According to HSE06, the point defect Ru_i in m-HfO2 (charge +2, spin 1, about Ci symmetry, nucleus: Hf with 7 O at 2.02 to 2.29 Å, 4.73 Å from the atom with the most spin, mean of 2 alike) (remark: hardly checked against measurements for such a metal; the ground state is unsure; the isotropic part lacks core polarization) has a ¹⁷⁷Hf HFC principal value Aii (lowest in magnitude) of 3.48 MHz, a ¹⁷⁷Hf HFC principal value Aii (second largest in magnitude) of 3.56 MHz and a principal component of A(¹⁷⁷Hf) with the largest absolute value of 5.12 MHz.